- Ga₂Si₂O₇ (P2₁/c, monoclinic): r²SCAN volume 10.9 Å³/atom
- CsPO₂F₂ (Pnma, orthorhombic): r²SCAN net magnetic moment 0.00 μB/atom
- W₂Si (I4/mcm, tetragonal): r²SCAN density 15.20 g/cm³, energy above competing phases 21 meV/atom, cohesive energy 7.00 eV/atom, states at Fermi level 0.54 per eV per atom
- KSi₂O₃N (P6₃22, hexagonal): HSE06 computed least direct gap 5.68 eV
- PdCdSb (F4̄3m, cubic): derived from the RPA on a second structure type (on r²SCAN's orbitals) absolute RPA energy difference from the ZrBeSi-type form 233 meV per atom
- MgMnTi2O6 (R3): HSE06 computed band gap 3.39 eV
- Li₄Ge₃ (Immm, orthorhombic): r²SCAN net magnetic moment 0.00 μB/atom
- BaAlSi5O2N7 (P1): AFQMC on cohesion (against r²SCAN) correction by AFQMC to the cohesive energy 0.03 eV per atom